According to MACE-MPA-0 (machine-learned potential), tetragonal MnRhZn2 (P4/mmm) has a C44 of 92.04 GPa, a highest Gamma-point phonon wavenumber of the calculated cell of 244.8 1/cm, a Hill-averaged Poisson ratio of 0.335, an aggregate compressional wave velocity VP of 4.917 km/s, a polycrystalline transverse sound velocity of 2.451 km/s and a θD from the mean sound velocity of 339.5 K.
At the PET-OMat-S (machine-learned potential) level, hexagonal CoSiV (P63/mmc) shows a modulus of rigidity (Hill average) of 61.75 GPa, an E_VRH of 167.9 GPa, a C11 of 332.4 GPa, a C12 of 181.2 GPa, a C13 of 129.1 GPa and a C33 of 274.2 GPa.
According to r²SCAN, TbYCuInC (Pmm2) (2 + 2 superlattice) has a DOS within ~0.4 eV of EF of 0.739 states/eV per atom, a spin polarization near EF of -12.56 % and a largest atomic spin magnetic moment of 5.933 Bohr magnetons.
At the PBEsol level, trigonal Cu2InSn (P-3m1) (superlattice period 4 + 4) shows a formation enthalpy of -0.02 eV atom⁻¹.
At the PBEsol level, Ru2Co2Cu2AlGa (P4mm) (2 + 2 superlattice) shows an average volume per atom of 12.1 Å³/atom.
According to PBEsol, tetragonal AlCoGe (P4/nmm) has a net magnetic moment μ of 0.13 μ_B/atom.
At the PBEsol level, cubic InRu2W (Fm-3m) shows a formation enthalpy of 0.15 eV atom⁻¹.
At the PET-OMat-S (machine-learned potential) level, tetragonal Cu2MgSr (P4/mmm) shows an average volume per atom of 21.0 Å³/atom.
According to PBEsol, cubic AgLa2Pb (Fm-3m) (remark: doubtful: the average over energy may be far from the value at the Fermi level itself, and can even change the other way) has a DOS within ~0.4 eV of EF of 0.865 states/eV per atom.
At the PET-OMat-S (machine-learned potential) level, monoclinic BaCoGeSr (Pm) (superlattice period 2 + 2) shows an average volume per atom of 33.7 Å³/atom.
According to r²SCAN, Li2MnCl4 (Cmmm) has a bulk elastic modulus of 26 GPa.
At the PBEsol level, monoclinic Cd2Mg2S4SeTeZn2 (Cm) (superlattice period 2 + 2) shows a computed bandgap energy of 0.49 eV.
At the RPA@r2SCAN level, MgTaPtAu (P4mm) (1 + 1 superlattice) shows a formation enthalpy of -0.48 eV atom⁻¹.
At the r²SCAN level, orthorhombic AgCu2 (Cmcm) (remark: doubtful: it includes the strain energy of another functional's geometry) shows a formation enthalpy of 0.11 eV atom⁻¹.
According to optB86b-vdW, tetragonal AlCo2FeGaHfIr2 (P-4m2) (superlattice period 1 + 1) has a computed bandgap energy of 0.00 eV.
In the lab, BaO3Ti (P4mm) shows an electron mass of 6.5 m_e (n-type). At the LDA level, orthorhombic BaO3Ti (Amm2) shows a CBM effective mass of 0.66 m0.